DFT results

crystal & space group & case & functional & remark & result \\
\hline
Mg3Pt & P63cm & r2SCAN structure & r2SCAN + spin-orbit coupling & - & average carrier speed at the Fermi level 6.34 ×10⁵ m/s \\
pristine (010) facet of Pnma NiSi (smallest lattice constant b) & - & Si atom (in C3H9Si; bonded to 3 C, and to Si of the surface) of reacted SiMe3(NHSiMe3) (split into C3H9Si (on Si) and C3H10NSi (on Si)), surface coverage 0.44 nm⁻² & RPBE ΔSCF on r2SCAN+rVV10 geometries & its lab check passed, but had no case like this; the thin slab distorts; the surface is metastable, as it has a lower form; other products may be lower & Si 2p3/2 binding energy (referenced to the Fermi level, calibrated to one measured line) 99.63 eV; ΔBE(Si 2p3/2) vs. the substrate peak -0.05 eV \\
polar orthorhombic (Pca21) HfO2 with Y on 6.25% of the cation sites and compensating vacancies on 1.56% of the O sites & - & (001) film at +3% biaxial strain, one quasi-random Hf30Y2O63 cell, uniform polarization reversal with oxygen crossing the cation planes, through Pbcm & HSE06 on r2SCAN+rVV10 geometries & not checked against measurements & polarization switching barrier 209.9 meV per formula unit \\
Mg and Hf co-doped wurtzite Al0.75Sc0.25N (4.17% and 4.17% of cation sites, respectively) & - & unstressed, one Al32Sc12Hf2Mg2N48 SQS, uniform polarity inversion across the flat-layer hexagonal state & DFT-PBEsol & not checked against measurements & polarization switching barrier 59.4 meV per formula unit; E_reversed − E_initial (dopants fixed in place) 10.4 meV per formula unit; c-axis spontaneous polarization, half the polarization change on switching 109.8 μC/cm2 \\
bare Ti(0001) slab & - & surface Ti atom (bonded to H and 9 Ti; 0.1 Å below the adsorbate-free surface's top heavy atom) beside reacted EtOH (split into C2H5O (on Ti) and H (on Ti)), surface coverage 0.84 nm⁻² & r2SCAN on r2SCAN+rVV10 geometries & other products may be lower & Bader charge on Ti in the ground state 0.11 e; final-state Bader charge of Ti, including the core-hole charge -0.53 e \\
SiO2 on the polar faces of 4H-SiC & - & Si atom (bonded to 4 C at 1.78 to 1.93 Å; 2.3 Å from the defect's centre; 4.4 Å into the 4H-SiC from the interface at the Si face (0001) of 4H-SiC) at a Si vacancy (charge -2; 5.8 Å into the 4H-SiC from the interface at the Si face (0001) of 4H-SiC) in a stack & PBEsol ΔSCF on HSE06 geometries & atoms' shifts narrowly missed their lab check; one small model of the interface; the frozen core made Si's shifts 12% too large in test molecules & ΔBE(Si 2p) vs. the interior average of defect-free 4H-SiC -0.76 eV; Si 2p initial-state shift with respect to the average binding energy in the interior of the 4H-SiC without the defect -0.74 eV; final-state contribution to the Si 2p core-level shift relative to the mean line inside defect-free 4H-SiC -0.02 eV \\
bare Ru(0001) slab & - & Co atom (bonded to 4 C and Co, and to 2 Ru of the surface; one of 2 alike) of intact adsorbed dicobalt hexacarbonyl tert-butylacetylene, surface coverage 0.63 nm⁻² & r2SCAN+rVV10 & partly dissociated, with a bond stretched by over 18% & Co-C bond length (min) 1.75 Å; longest Co–C bond 2.01 Å; Co–Co bond length 2.63 Å; shortest Co(adsorbate)–Ru(surface) bond length 2.58 Å; longest Co–Ru bond length to the surface 2.63 Å; height above the topmost non-hydrogen atom of the adsorbate-free surface 2.3 Å \\
bare a-InGaZnO4 slab & - & etch step *In + *OH + HBr(g) → *In-Br + H2O(g) (HBr turning OH into H2O, with its Br going to In; once the site has reacted with 1 HBr), periodic surface cell, 1.16 nm² in area & r2SCAN+rVV10 & not checked against measurements; a higher saddle may lie on the way; one patch of a glass that a learned potential made; other bonds change too; the path doesn't form the gaseous product; the reference surface relaxed to a lower form & overall activation barrier including product desorption (maximum energy increase from any state to a subsequent one) 1.31 eV \\